Calculated properties

We ran PBE0-D3(BJ)/SMD//B3LYP-D4 on Si-Si bond cleavage in Si(OH)3-SiH3 (a cluster model of silicon) by OH⁻ in aqueous solution (1 further explicit water, etchant at 1 mol/L, associative path) (remark: this method missed its lab check; with so few waters the separated reactants lie too high, so the etchant seems too reactive) and found that its Gibbs energy barrier at 25 °C (largest rise from the reactants or any minimum reached first) is 51.0 kJ/mol and its log10 of the Eyring rate per bond in s⁻¹ (25 °C, 1 mol/L of etchant) is 3.9.
When aqueous Si–N bond cleavage in Si(NH2)2(OH)-NH2 (Si3N4 cluster model) by H2O with the assistance of H3PO4 (3 additional explicit water molecules, 1 M etchant, associative mechanism, second alternative to the lowest pathway found) is calculated with r²SCAN-D4/SMD//B3LYP-D4 (remark: this method missed its lab check; ωB97M-V's Si-N barriers are far below those from measured etch rates), the Gibbs energy barrier at 25 °C (largest rise from the reactants or any minimum reached first) is 35.0 kJ/mol.